Relaxed structures from a DFT study of RuO4 adsorbed on θ-TaN(0001), with a full layer of NH in the places of the next N

They can include metastable forms and reference structures, such as a clean host or a free molecule. Learned potentials proposed many of the starting structures, and made any amorphous part.

A slab (H12N48O4RuTa48), relaxed in r2SCAN+rVV10 with the first 36 atoms held:
113
Lattice="10.1499 0 0 -5.0749 8.79 0 0 0 28" pbc="T T F"
Ta 0 0 5
Ta 5.075 0 5
Ta 2.537 1.465 5
Ta 7.612 1.465 5
Ta 0 2.93 5
Ta 5.075 2.93 5
Ta -2.537 4.395 5
Ta 2.537 4.395 5
Ta 0 5.86 5
Ta 5.075 5.86 5
Ta -2.537 7.325 5
Ta 2.537 7.325 5
N 3.383 0 6.44
N 8.458 0 6.44
N 0.846 1.465 6.44
N 5.921 1.465 6.44
N -1.692 2.93 6.44
N 3.383 2.93 6.44
N 0.846 4.395 6.44
N 5.921 4.395 6.44
N -1.692 5.86 6.44
N 3.383 5.86 6.44
N -4.229 7.325 6.44
N 0.846 7.325 6.44
Ta 0 0 7.88
Ta 5.075 0 7.88
Ta 2.537 1.465 7.88
Ta 7.612 1.465 7.88
Ta 0 2.93 7.88
Ta 5.075 2.93 7.88
Ta -2.537 4.395 7.88
Ta 2.537 4.395 7.88
Ta 0 5.86 7.88
Ta 5.075 5.86 7.88
Ta -2.537 7.325 7.88
Ta 2.537 7.325 7.88
N 3.387 0 9.309
N 0.842 1.461 9.309
N 5.923 1.47 9.304
N -1.699 2.941 9.329
N 3.38 2.933 9.309
N 0.84 4.394 9.306
N 5.934 4.394 9.328
N -1.699 5.847 9.327
N 3.381 5.855 9.309
N -4.227 7.32 9.306
N 0.844 7.328 9.309
N 3.387 8.789 9.309
Ta 5.083 0.014 10.756
Ta 2.535 1.466 10.756
Ta 7.624 1.463 10.761
Ta -0.005 2.919 10.763
Ta 5.067 2.939 10.761
Ta 2.522 4.394 10.759
Ta -0.003 5.869 10.76
Ta 5.068 5.851 10.763
Ta -2.528 7.327 10.76
Ta 2.539 7.323 10.756
Ta 5.082 8.776 10.759
Ta -2.538 4.395 10.895
N 3.391 0.006 12.158
N 0.84 1.458 12.167
N 5.935 1.489 12.177
N 8.505 2.841 12.15
N 3.373 2.934 12.164
N 0.817 4.393 12.177
N 5.82 4.391 12.15
N -1.642 5.946 12.154
N 3.38 5.851 12.167
N 0.847 7.335 12.158
N 5.933 7.299 12.177
N 3.392 8.784 12.164
Ta 5.093 0.032 13.613
Ta 7.663 1.44 13.619
Ta 2.532 1.465 13.607
Ta -0.02 2.87 13.624
Ta 5.028 2.962 13.619
Ta 2.497 4.392 13.621
Ta 5.033 5.812 13.624
Ta 0.006 5.928 13.609
Ta 2.54 7.321 13.607
Ta -2.481 7.364 13.609
Ta 5.093 8.753 13.621
N 3.403 0.032 14.843
N 0.849 1.441 14.847
N 5.968 1.547 14.821
N 3.351 2.929 14.846
N 0.721 4.398 14.823
N 3.361 5.851 14.847
N -4.164 7.218 14.823
N 0.864 7.358 14.843
N 3.398 8.761 14.846
N 8.473 2.822 15.035
N 5.82 4.354 15.035
N -1.584 6.047 15.041
H 5.996 1.596 15.833
H 8.821 2.28 15.828
H 0.614 4.399 15.834
H 5.177 4.385 15.828
H -1.258 6.611 15.836
H -4.11 7.127 15.834
H 0.889 1.512 15.857
H 3.39 2.868 15.855
Ta -2.471 4.51 15.85
H 3.402 5.92 15.857
H 0.855 7.303 15.855
H -1.715 8.788 15.855
H 3.326 8.764 15.855
O -1.311 4.132 17.375
O 6.773 5.323 17.376
O -1.062 6.951 18.01
Ru -1.878 5.535 18.55
O -2.128 5.099 20.15

A slab (H12N48O4RuTa48), relaxed in r2SCAN+rVV10 with the first 36 atoms held:
113
Lattice="10.1499 0 0 -5.0749 8.79 0 0 0 28" pbc="T T F"
Ta 0 0 5
Ta 5.075 0 5
Ta 2.537 1.465 5
Ta 7.612 1.465 5
Ta 0 2.93 5
Ta 5.075 2.93 5
Ta -2.537 4.395 5
Ta 2.537 4.395 5
Ta 0 5.86 5
Ta 5.075 5.86 5
Ta -2.537 7.325 5
Ta 2.537 7.325 5
N 3.383 0 6.44
N 8.458 0 6.44
N 0.846 1.465 6.44
N 5.921 1.465 6.44
N -1.692 2.93 6.44
N 3.383 2.93 6.44
N 0.846 4.395 6.44
N 5.921 4.395 6.44
N -1.692 5.86 6.44
N 3.383 5.86 6.44
N -4.229 7.325 6.44
N 0.846 7.325 6.44
Ta 0 0 7.88
Ta 5.075 0 7.88
Ta 2.537 1.465 7.88
Ta 7.612 1.465 7.88
Ta 0 2.93 7.88
Ta 5.075 2.93 7.88
Ta -2.537 4.395 7.88
Ta 2.537 4.395 7.88
Ta 0 5.86 7.88
Ta 5.075 5.86 7.88
Ta -2.537 7.325 7.88
Ta 2.537 7.325 7.88
N 8.461 0.001 9.31
N 0.843 1.461 9.31
N 5.926 1.468 9.305
N -1.698 2.94 9.331
N 3.379 2.932 9.306
N 0.84 4.393 9.307
N 5.931 4.394 9.321
N -1.698 5.848 9.327
N 3.379 5.856 9.305
N -4.226 7.322 9.304
N 0.844 7.328 9.309
N -1.687 8.789 9.309
Ta 5.084 0.012 10.76
Ta 2.537 1.465 10.758
Ta 7.626 1.465 10.77
Ta -0.004 2.92 10.769
Ta 5.064 2.937 10.753
Ta 2.524 4.394 10.758
Ta -0.002 5.869 10.764
Ta 5.063 5.852 10.751
Ta -2.526 7.325 10.761
Ta 2.538 7.325 10.758
Ta -5.068 8.778 10.76
Ta 7.609 4.396 10.89
N 5.813 4.394 12.094
N 3.393 0 12.162
N 0.849 1.457 12.17
N 5.938 1.49 12.184
N -1.643 2.846 12.168
N 3.384 2.934 12.164
N 0.821 4.391 12.185
N -1.643 5.94 12.15
N 3.384 5.853 12.163
N -4.214 7.299 12.175
N 0.845 7.332 12.165
N 3.391 8.786 12.171
Ta 5.098 0.031 13.618
Ta 7.673 1.44 13.64
Ta 2.544 1.459 13.61
Ta 0.001 2.863 13.632
Ta 5.061 2.987 13.618
Ta 2.516 4.392 13.614
Ta 5.059 5.798 13.615
Ta 0.001 5.919 13.62
Ta -2.479 7.338 13.619
Ta 2.54 7.321 13.61
Ta -5.047 8.751 13.619
N 3.406 0.021 14.838
N 5.981 1.534 14.835
N 3.379 2.925 14.831
N 0.756 4.389 14.828
N 5.939 4.39 14.846
N 3.381 5.858 14.83
N -4.166 7.239 14.82
N 0.863 7.347 14.844
N 3.413 8.746 14.85
N 0.871 1.427 14.851
N -1.595 5.996 15.04
N 8.551 2.764 15.117
Ta 7.601 4.407 15.693
H 5.973 1.566 15.849
H 3.475 2.898 15.838
H 0.711 4.41 15.842
H 3.494 5.917 15.836
H 5.961 7.179 15.837
H -1.74 8.705 15.848
H 0.939 1.451 15.861
H -1.231 2.233 15.906
H -1.418 6.532 15.919
H 0.841 7.302 15.855
H 3.369 8.726 15.861
H 5.35 5.408 17.354
O 7.467 4.614 17.52
O -1.897 7.32 17.49
O 5.484 6.299 17.72
Ru -2.919 6.316 18.499
O -2.832 6.308 20.168

A slab (H12N48O4RuTa48, net moment 0.9 μB), relaxed in r2SCAN+rVV10 with the first 36 atoms held:
113
Lattice="10.1499 0 0 -5.0749 8.79 0 0 0 28" pbc="T T F"
Ta 0 0 5
Ta 5.075 0 5
Ta 2.537 1.465 5
Ta 7.612 1.465 5
Ta 0 2.93 5
Ta 5.075 2.93 5
Ta -2.537 4.395 5
Ta 2.537 4.395 5
Ta 0 5.86 5
Ta 5.075 5.86 5
Ta -2.537 7.325 5
Ta 2.537 7.325 5
N 3.383 0 6.44
N 8.458 0 6.44
N 0.846 1.465 6.44
N 5.921 1.465 6.44
N -1.692 2.93 6.44
N 3.383 2.93 6.44
N 0.846 4.395 6.44
N 5.921 4.395 6.44
N -1.692 5.86 6.44
N 3.383 5.86 6.44
N -4.229 7.325 6.44
N 0.846 7.325 6.44
Ta 0 0 7.88
Ta 5.075 0 7.88
Ta 2.537 1.465 7.88
Ta 7.612 1.465 7.88
Ta 0 2.93 7.88
Ta 5.075 2.93 7.88
Ta -2.537 4.395 7.88
Ta 2.537 4.395 7.88
Ta 0 5.86 7.88
Ta 5.075 5.86 7.88
Ta -2.537 7.325 7.88
Ta 2.537 7.325 7.88
N 3.387 0 9.308
N 0.842 1.461 9.309
N 5.923 1.47 9.304
N -1.699 2.941 9.329
N 3.38 2.933 9.309
N 0.84 4.394 9.305
N 5.934 4.394 9.329
N -1.699 5.848 9.326
N 3.382 5.855 9.308
N 0.844 7.328 9.308
N 5.922 7.319 9.305
N 3.387 8.789 9.309
Ta 5.083 0.014 10.755
Ta 2.534 1.466 10.756
Ta 7.624 1.462 10.762
Ta -0.005 2.919 10.764
Ta 5.067 2.939 10.762
Ta 2.522 4.393 10.76
Ta -0.003 5.869 10.758
Ta 5.067 5.85 10.764
Ta -2.528 7.327 10.758
Ta 2.54 7.323 10.756
Ta 5.081 8.776 10.76
Ta -2.537 4.395 10.895
N -1.641 5.948 12.149
N 3.391 0.006 12.155
N 0.839 1.458 12.167
N 5.935 1.49 12.177
N 8.505 2.841 12.151
N 3.373 2.933 12.164
N 0.818 4.392 12.177
N 5.82 4.391 12.15
N 3.38 5.851 12.167
N 0.847 7.335 12.155
N 5.932 7.299 12.177
N 3.391 8.783 12.164
Ta 5.093 0.031 13.608
Ta 7.663 1.443 13.621
Ta 2.531 1.464 13.608
Ta -0.025 2.87 13.628
Ta 5.03 2.963 13.621
Ta 2.495 4.39 13.621
Ta 5.036 5.808 13.628
Ta 0.004 5.928 13.606
Ta 2.54 7.319 13.608
Ta -2.481 7.362 13.606
Ta 5.092 8.751 13.621
N 3.403 0.03 14.836
N 0.848 1.44 14.845
N 5.966 1.544 14.82
N 3.35 2.928 14.843
N 0.717 4.398 14.822
N 3.36 5.849 14.845
N -4.162 7.215 14.822
N 0.862 7.357 14.836
N 3.398 8.76 14.843
N 8.47 2.817 15.028
N 5.817 4.349 15.027
N -1.582 6.05 15.015
H 5.991 1.587 15.833
H -1.329 2.302 15.836
H 0.6 4.409 15.832
H 5.196 4.394 15.836
H -1.266 6.596 15.839
H -4.094 7.119 15.832
H 0.811 7.305 15.849
H -1.691 8.75 15.849
H 0.887 1.508 15.855
H 3.393 2.869 15.853
Ta -2.458 4.533 15.872
H 3.4 5.918 15.855
H 3.326 8.768 15.853
O -1.261 4.199 17.341
O 6.804 5.401 17.342
O -1.009 7.045 17.68
Ru -1.787 5.695 18.478
O -1.886 5.522 20.139

A slab (H12N48O4RuTa48, net moment 0.6 μB), relaxed in rev-vdW-DF2 with the first 36 atoms held:
113
Lattice="10.1844 0 0 -5.0922 8.8199 0 0 0 28.0952" pbc="T T F"
Ta 0 0 5.017
Ta 5.092 0 5.017
Ta 2.546 1.47 5.017
Ta 7.638 1.47 5.017
Ta 0 2.94 5.017
Ta 5.092 2.94 5.017
Ta -2.546 4.41 5.017
Ta 2.546 4.41 5.017
Ta 0 5.88 5.017
Ta 5.092 5.88 5.017
Ta -2.546 7.35 5.017
Ta 2.546 7.35 5.017
N 3.394 0 6.462
N 8.487 0 6.462
N 0.849 1.47 6.462
N 5.941 1.47 6.462
N -1.698 2.94 6.462
N 3.395 2.94 6.462
N 0.849 4.41 6.462
N 5.941 4.41 6.462
N -1.698 5.88 6.462
N 3.394 5.88 6.462
N -4.243 7.35 6.462
N 0.849 7.35 6.462
Ta 0 0 7.907
Ta 5.092 0 7.907
Ta 2.546 1.47 7.907
Ta 7.638 1.47 7.907
Ta 0 2.94 7.907
Ta 5.092 2.94 7.907
Ta -2.546 4.41 7.907
Ta 2.546 4.41 7.907
Ta 0 5.88 7.907
Ta 5.092 5.88 7.907
Ta -2.546 7.35 7.907
Ta 2.546 7.35 7.907
N 3.399 0 9.34
N 8.491 0 9.341
N 0.845 1.466 9.34
N 5.943 1.474 9.336
N 3.392 2.943 9.341
N 0.844 4.409 9.337
N 3.393 5.875 9.34
N -4.242 7.346 9.337
N 0.847 7.353 9.34
N -1.705 2.952 9.361
N 5.955 4.41 9.36
N -1.705 5.867 9.359
Ta 5.1 0.014 10.792
Ta 2.544 1.471 10.792
Ta 7.65 1.467 10.798
Ta -0.004 2.93 10.8
Ta 5.084 2.949 10.798
Ta 2.532 4.409 10.796
Ta -0.002 5.889 10.796
Ta 5.085 5.872 10.8
Ta 2.549 7.349 10.792
Ta -2.537 7.353 10.796
Ta 5.098 8.807 10.796
Ta -2.546 4.411 10.93
N 3.401 0.005 12.199
N 0.842 1.467 12.208
N 5.954 1.493 12.217
N 3.389 2.944 12.206
N 8.533 2.854 12.188
N 0.823 4.409 12.218
N 5.843 4.407 12.188
N 3.395 5.873 12.208
N -1.647 5.967 12.188
N 5.952 7.327 12.218
N 0.85 7.358 12.199
N 3.402 8.817 12.206
Ta 5.11 0.031 13.653
Ta 2.542 1.471 13.65
Ta 7.685 1.455 13.664
Ta -0.025 2.89 13.67
Ta 5.056 2.973 13.664
Ta 2.509 4.407 13.664
Ta 5.061 5.833 13.67
Ta 0.001 5.941 13.653
Ta 2.549 7.346 13.65
Ta -2.494 7.382 13.653
Ta 5.109 8.786 13.664
N 3.41 0.031 14.888
N 0.853 1.452 14.894
N 5.981 1.539 14.876
N 3.368 2.936 14.893
N 0.743 4.415 14.878
N 3.378 5.875 14.894
N -4.186 7.261 14.878
N 0.868 7.379 14.888
N 3.405 8.795 14.893
N 8.508 2.823 15.089
N 5.829 4.37 15.089
N -1.581 6.082 15.087
H 0.893 1.516 15.914
H 6.002 1.575 15.899
H 8.852 2.281 15.895
H 3.402 2.876 15.913
H 0.638 4.418 15.899
H 5.188 4.396 15.895
Ta -2.474 4.534 15.897
H 3.413 5.941 15.914
H -1.258 6.641 15.902
H -4.131 7.172 15.899
H 0.848 7.33 15.91
H -1.715 8.809 15.91
H 3.335 8.794 15.913
O -1.295 4.181 17.416
O 6.814 5.377 17.416
O -1.03 7.039 17.916
Ru -1.837 5.638 18.571
O -2.016 5.327 20.22

A slab (H12N48O4RuTa48, net moment 0.8 μB), relaxed in vdW-DF2 with the first 36 atoms held:
113
Lattice="10.427 0 0 -5.2135 9.03 0 0 0 28.7644" pbc="T T F"
Ta 0 0 5.136
Ta 5.214 0 5.136
Ta 2.606 1.505 5.136
Ta 7.82 1.505 5.136
Ta 0 3.01 5.136
Ta 5.214 3.01 5.136
Ta -2.606 4.515 5.136
Ta 2.606 4.515 5.136
Ta 0 6.02 5.136
Ta 5.213 6.02 5.136
Ta -2.606 7.525 5.136
Ta 2.606 7.525 5.136
N 3.475 0 6.616
N 8.689 0 6.616
N 0.869 1.505 6.616
N 6.083 1.505 6.616
N -1.738 3.01 6.616
N 3.475 3.01 6.616
N 0.869 4.515 6.616
N 6.083 4.515 6.616
N -1.738 6.02 6.616
N 3.475 6.02 6.616
N -4.345 7.525 6.616
N 0.869 7.525 6.616
Ta 0 0 8.095
Ta 5.214 0 8.095
Ta 2.606 1.505 8.095
Ta 7.82 1.505 8.095
Ta 0 3.01 8.095
Ta 5.214 3.01 8.095
Ta -2.606 4.515 8.095
Ta 2.606 4.515 8.095
Ta 0 6.02 8.095
Ta 5.213 6.02 8.095
Ta -2.606 7.525 8.095
Ta 2.606 7.525 8.095
N 3.48 0 9.562
N 0.866 1.5 9.562
N 6.085 1.51 9.557
N 3.472 3.013 9.562
N 8.683 3.018 9.582
N 0.863 4.514 9.558
N 6.093 4.514 9.582
N -1.744 6.01 9.58
N 3.473 6.015 9.562
N 0.867 7.529 9.562
N 6.085 7.519 9.558
N 3.48 9.029 9.562
Ta 5.223 0.016 11.05
Ta 2.604 1.506 11.05
Ta 7.834 1.503 11.057
Ta -0.006 2.997 11.058
Ta 5.205 3.021 11.056
Ta 2.589 4.514 11.053
Ta -0.005 6.031 11.054
Ta 5.206 6.008 11.058
Ta -2.595 7.526 11.054
Ta 2.609 7.523 11.05
Ta 5.221 9.014 11.053
Ta -2.607 4.515 11.199
N 3.484 0.007 12.489
N 0.863 1.498 12.498
N 6.099 1.534 12.51
N 8.737 2.919 12.478
N 3.465 3.014 12.495
N 0.836 4.514 12.508
N 5.98 4.511 12.478
N 3.472 6.011 12.498
N -1.686 6.109 12.48
N 0.871 7.536 12.489
N 6.098 7.496 12.508
N 3.485 9.023 12.495
Ta 5.233 0.035 13.98
Ta 2.6 1.506 13.979
Ta 7.876 1.484 13.994
Ta -0.027 2.947 13.998
Ta 5.167 3.048 13.994
Ta 2.562 4.512 13.988
Ta 5.172 5.965 13.998
Ta 0.004 6.092 13.98
Ta 2.611 7.519 13.979
Ta -2.546 7.565 13.98
Ta 5.234 8.99 13.988
N 3.497 0.035 15.226
N 0.872 1.479 15.232
N 6.133 1.592 15.205
N 3.44 3.009 15.23
N 0.735 4.518 15.204
N 3.452 6.01 15.232
N -4.275 7.411 15.204
N 0.888 7.561 15.226
N 3.493 8.999 15.23
N 8.696 2.904 15.432
N 5.987 4.468 15.432
N -1.631 6.205 15.441
H 0.897 1.539 16.248
H 6.158 1.635 16.223
H 9.04 2.38 16.243
H 3.479 2.965 16.246
H 0.64 4.522 16.22
H 5.362 4.503 16.243
H 3.491 6.062 16.247
H -1.305 6.77 16.237
H -4.224 7.331 16.22
H 0.867 7.514 16.244
H -1.747 9.023 16.244
H 3.435 9.01 16.246
Ta -2.529 4.649 16.325
O -1.318 4.282 17.82
O 6.973 5.512 17.82
O -1.072 7.177 18.374
Ru -1.89 5.757 19.062
O -2.052 5.475 20.741
